First-principles data

Task: estimate the r²SCAN+rVV10 result for a free-standing (101) slab of polar orthorhombic (Pca21) Hf0.5Zr0.5O2 with 8 cation layers (polar axis: c, ordering: alternate Hf and Zr planes, cell area: 37 Å², adsorbed per face: 4 H2O/cell, positive-to-negative face transfer: 1 H⁺/cell) (remark: not checked against measurements).
Answer: mean cation Bader charge in cation layer 7 (counted from the polarization's positive face) 2.67 e and mean cation Bader charge in cation layer 8 (counted from the polarization's positive face) 2.67 e

Q: What does r²SCAN+rVV10 give for a slab model of the monoclinic HfO2 (011) surface (P21/c, free-standing, 8 cation layers) (O adatoms bound as peroxide, 3 per 37 Å² on each surface) (remark: not checked against measurements)?
A: The mean cation Bader charge in cation layer 7 (counted from the face with the higher vacuum level) is 2.63 e and the mean cation Bader charge in cation layer 8 (counted from the face with the higher vacuum level) is 2.61 e.

Q: What does r²SCAN+rVV10 give for a free-standing (011) slab of polar orthorhombic (Pca21) ZrO2 with 8 cation layers (polar c axis, 1×2 supercell, 3 F⁻ adsorbed on the positive surface and as many O replaced by F on the negative surface per 76 Å² cell) (remark: not checked against measurements; it may have no barrier to the lower form; only metastable)?
A: The mean cation Bader charge in cation layer 7 (counted from the polarization's positive face) is 2.68 e and the mean cation Bader charge in cation layer 8 (counted from the polarization's positive face) is 2.65 e.